DFT results

| crystal | symmetry | experiment | theory | result |
|---|---|---|---|---|
| CdTe | - | shear modulus = 14.2 GPa, Young's modulus = 37 GPa (zincblende) | r²SCAN | modulus of rigidity (G) 14 GPa; elastic modulus 38 GPa |
| CaUSn6 | Fm-3m | - | GGA-PBE | largest atomic magnetic moment 2.10 Bohr magnetons; saturation magnetic polarisation Js 0.00 T; Fermi-level spin polarization magnitude 0.0 %; energy of the lowest non-ferromagnetic order relative to the ferromagnetic state -70 meV per magnetic atom |
| Y2CrTe4 | P2/m | - | GGA-PBE | atomic volume 30.9 Å³ per atom |
| ScTiSn | P6_3/mmc | - | GGA-PBE | atomic volume 20.4 Å³ per atom |
| BaFeCl5 | C2/c | - | r²SCAN | E_form -1.83 eV/atom |
| LiCuTe | F-43m | - | r²SCAN | modulus of rigidity (G) 25 GPa; elastic modulus 64 GPa |
| cubic BaCl2 | Fm-3m | - | the Bethe-Salpeter equation (on r2SCAN's bands) | Bethe-Salpeter binding energy Eb of the first singlet exciton 1.084 eV; E(first bright exciton) − E(S1) 452 meV; total oscillator strength f_tot of the first bright exciton 20.19 per nm³; first bright exciton's oscillator strength in its most strongly absorbed polarisation 20.2 per nm³; singlet–triplet exchange splitting of the lowest exciton 175.9 meV |
| Mn2O3(OH) | C2/m | - | r2SCAN+U | energy of the lowest non-ferromagnetic order relative to the ferromagnetic state -17.9 meV per magnetic atom |
| Fe2ReO6 | P42/mnm | - | r2SCAN+rVV10 | largest atomic magnetic moment 3.74 Bohr magnetons; saturation magnetic polarisation Js 0.00 T; energy of the lowest non-ferromagnetic order relative to the ferromagnetic state -105 meV per magnetic atom |
| Mn3Fe5Co8 | Pm-3m | - | r²SCAN | largest atomic magnetic moment 3.24 Bohr magnetons; saturation magnetic polarisation Js 2.35 T; Fermi-level spin polarization magnitude 65 %; energy of the lowest non-ferromagnetic order relative to the ferromagnetic state 251 meV per magnetic atom |
| ZrSe2 | P-3m1 | - | GGA-PBE | E_form -1.36 eV/atom |
| Ag2PbSiS4 | I-42m | - | r²SCAN | E_form -0.53 eV/atom |